First-principles data

Calculations on the (100) surface of tetragonal As₄In₅P (I4̄m2) (8.6 Å thick film) with r2SCAN yield a surface energy of 0.6 J/m².